Calculated properties

Q: What does HSE06 hybrid DFT give for Fe on Mg's site in rutile MgF2 (P42/mnm) (with the pure elements as reservoirs) (remark: a hybrid suits this metal reservoir poorly; not checked against measurements)?
A: The energy of defect formation with the Fermi level at the gap centre is 3.31 eV, the q minimizing the formation energy E$_f$(q) at E$_F$ = E$_g$/2 above the VBM is 0.00 e, the E$_f$(q = +1, E$_F$ = E$_{VBM}$) is -0.97 eV, the E$_f$(q = 0, E$_F$ = E$_{VBM}$) is 3.31 eV and the E$_f$(q = -1, E$_F$ = E$_{VBM}$) is 12.45 eV.

Task: estimate the r2SCAN+rVV10 with HSE06 band edges result for a magnesium substitutional on arsenic (MgAs) in α-As$_2$Se$_3$ (Wyckoff 4e, CN = 3 (Se), ⟨d⟩ = 2.42 Å, μ = μ(pure element) for each species) (remark: not checked against measurements).
Answer: energy of defect formation with the Fermi level at the gap centre -1.55 eV and q minimizing the formation energy E$_f$(q) at E$_F$ = E$_g$/2 above the VBM -1 e

Q: What does HSE06 hybrid DFT give for a silicon substitutional on indium (SiIn) in InP (Δμ$_i$ = 0 for all elements, relative to the elemental phases) (remark: not checked against measurements)?
A: The energy of defect formation with the Fermi level at the gap centre is 0.42 eV, the q minimizing the formation energy E$_f$(q) at E$_F$ = E$_g$/2 above the VBM is 1 e and the E$_f$(q = +1, E$_F$ = E$_{VBM}$) is -0.29 eV.

Task: estimate the r2SCAN with HSE06 band edges result for a tantalum substitutional on gallium (TaGa) in GaN (Δμ$_i$ = 0 for all elements, relative to the elemental phases) (remark: not checked against measurements).
Answer: energy of defect formation with the Fermi level at the gap centre -0.84 eV and q minimizing the formation energy E$_f$(q) at E$_F$ = E$_g$/2 above the VBM 2 e

Task: estimate the r2SCAN+rVV10 with HSE06 band edges result for a tantalum substitutional on antimony (TaSb) in alpha-Sb$_2$Te$_3$ (Δμ$_i$ = 0 for all elements, relative to the elemental phases) (remark: an unsure finite-size correction; not checked against measurements).
Answer: energy of defect formation with the Fermi level at the gap centre 0.15 eV and q minimizing the formation energy E$_f$(q) at E$_F$ = E$_g$/2 above the VBM 2 e

Task: estimate the HSE06 hybrid DFT result for a phosphorus substitutional on germanium (PGe) in cristobalite-like GeSe$_2$ (I$\bar{4}$2d) (Δμ$_i$ = 0 for all elements, relative to the elemental phases) (remark: not checked against measurements).
Answer: energy of defect formation with the Fermi level at the gap centre 1.24 eV, q minimizing the formation energy E$_f$(q) at E$_F$ = E$_g$/2 above the VBM 1 e, E$_f$(q = +1, E$_F$ = E$_{VBM}$) 0.01 eV and E$_f$(q = -1, E$_F$ = E$_{VBM}$) 3.25 eV

Task: estimate the HSE06 hybrid DFT result for C on Hf's site in HfO2 (Pca21) (with the pure elements as reservoirs) (remark: a hybrid suits this metal reservoir poorly; not checked against measurements).
Answer: energy of defect formation with the Fermi level at the gap centre 9.11 eV, q minimizing the formation energy E$_f$(q) at E$_F$ = E$_g$/2 above the VBM 0.00 e, E$_f$(q = +4, E$_F$ = E$_{VBM}$) 5.96 eV, E$_f$(q = +3, E$_F$ = E$_{VBM}$) 6.62 eV, E$_f$(q = +2, E$_F$ = E$_{VBM}$) 7.28 eV and E$_f$(q = 0, E$_F$ = E$_{VBM}$) 9.11 eV

Q: What does rev-vdW-DF2 with HSE06 band edges give for a gadolinium substitutional on carbon (GdC) in 4H-SiC (Wyckoff 2a site with 4 Si neighbours, mean distance 1.89 Å, chemical potentials set to the elemental phases) (remark: not converged with the cell's size; the guest's 4f shell is frozen; not checked against measurements)?
A: The energy of defect formation with the Fermi level at the gap centre is 9.41 eV and the q minimizing the formation energy E$_f$(q) at E$_F$ = E$_g$/2 above the VBM is 2 e.